BiLaS3 [No. 14] was studied in r2SCAN+SOC, where its band gap Eg including spin-orbit coupling (r2SCAN) equals 1.59 eV.

ordered GeTe0.25Se0.75 [No. 160] was studied in r2SCAN+SOC, where its band gap Eg including spin-orbit coupling (r2SCAN) equals 0.13 eV.

AgBO2 [No. 12] was studied in r2SCAN+SOC, where its band gap Eg including spin-orbit coupling (r2SCAN) equals 2.03 eV.

AgRbCsSb [No. 40] was studied in r2SCAN+SOC, where its band gap Eg including spin-orbit coupling (r2SCAN) equals 1.49 eV.

Sn2BaTe3 [No. 26] was studied in r2SCAN+SOC, where its band gap Eg including spin-orbit coupling (r2SCAN) equals 0.68 eV.

TiP4O12 [No. 15] was studied in r2SCAN+SOC, where its band gap Eg including spin-orbit coupling (r2SCAN) equals 2.91 eV.

CsTlBr4 [P212121] was studied in r2SCAN+SOC, where its band gap Eg including spin-orbit coupling (r2SCAN) equals 2.08 eV.

Ba2NBr [No. 160] was studied in r2SCAN+SOC, where its band gap Eg including spin-orbit coupling (r2SCAN) equals 1.60 eV.

Within r2SCAN+SOC, Ga2Mg3Se6 [No. 146] is found to have a band gap Eg including spin-orbit coupling (r2SCAN) of 1.82 eV.

LiHfIrSi [F-43m] was studied in r2SCAN+SOC, where its band gap Eg including spin-orbit coupling (r2SCAN) equals 1.94 eV.

Ca2Cs3Br3Cl4 [No. 71] was studied in r2SCAN+SOC, where its band gap Eg including spin-orbit coupling (r2SCAN) equals 5.33 eV.

Within r2SCAN+SOC, C6H15Cl3N3P3 [No. 2] is found to have a band gap Eg including spin-orbit coupling (r2SCAN) of 3.40 eV.

Within r2SCAN+SOC, K2SeBr4 [I4/mmm] is found to have a band gap Eg including spin-orbit coupling (r2SCAN) of 1.98 eV.

MgAgCsBr4 [No. 11] was studied in r2SCAN+SOC, where its band gap Eg including spin-orbit coupling (r2SCAN) equals 3.28 eV.

MnNaO4 [No. 14] was studied in r2SCAN+SOC, where its band gap Eg including spin-orbit coupling (r2SCAN) equals 2.15 eV.

Within r2SCAN+SOC, In3K2CsCl6 [No. 12] is found to have a band gap Eg including spin-orbit coupling (r2SCAN) of 2.79 eV.

Bi3AsS6 [No. 36] was studied in r2SCAN+SOC, where its band gap Eg including spin-orbit coupling (r2SCAN) equals 1.11 eV.

Within r2SCAN+SOC, K3OBr [No. 127] is found to have a band gap Eg including spin-orbit coupling (r2SCAN) of 1.42 eV.

TlRb2Cs3Br6 [No. 12] was studied in r2SCAN+SOC, where its band gap Eg including spin-orbit coupling (r2SCAN) equals 3.90 eV.

Within r2SCAN+SOC, LiGe3SbTe5 [No. 160] is found to have a band gap Eg including spin-orbit coupling (r2SCAN) of 0.51 eV.

Within r2SCAN+SOC, SrYAgS3 [C2/m] is found to have a band gap Eg including spin-orbit coupling (r2SCAN) of 1.17 eV.

Within r2SCAN+SOC, RhScO3 [No. 62] is found to have a band gap Eg including spin-orbit coupling (r2SCAN) of 1.42 eV.

Within r2SCAN+SOC, KYTi2O6 [C2/c] is found to have a band gap Eg including spin-orbit coupling (r2SCAN) of 4.50 eV.

NbO(N2H6)F5·H2O [Pnma] was studied in r2SCAN+SOC, where its band gap Eg including spin-orbit coupling (r2SCAN) equals 5.36 eV.